We ran r2SCAN on InAg2Sn4 (C2/m) and found that its mean In-site bond distance (CN = 8) is 3.024 Å.

When Ag8In2Sb (C2/m) is calculated with r2SCAN, the mean In-site bond distance (CN = 8) is 2.894 Å.